Calculated properties

crystal; symmetry; theory; remark; formation enthalpy [eV/atom]
IrScSi3; I4mm; LAK; doubtful: it includes the strain energy of another functional's geometry; -0.59
ordered MoS1.75Se0.25; Cm; PET-OMAD-S+D3(BJ) (machine-learned potential); -; -1.04
Cu2GaO4Sc; P-3m1; r²SCAN; -; -2.02
Sb6SeTe8; Cm; PET-OMat-S+D3(BJ) (machine-learned potential); -; -0.14
WMoN2; P3m1; GGA-PBE; -; -0.31
ordered Ta0.5Nb0.5N; Imm2; GGA-PBE; -; -1.14
AuNi2Ti; Fm-3m; MACE-MPA-0 (machine-learned potential); -; -0.29
HfN2W; P-6m2; GGA-PBE; -; -0.87
Ni4AgCuSn2; R-3m; r²SCAN; doubtful: it includes the strain energy of another functional's geometry; -0.05
B2 CoFe; Pm-3m; DFT-LDA; doubtful: it includes the strain energy of another functional's geometry; 0.02
C2K2MnO6; Fdd2; PBE+U; -; -2.09
COTl2; P3m1; DFT-LDA; doubtful: it includes the strain energy of another functional's geometry; 0.56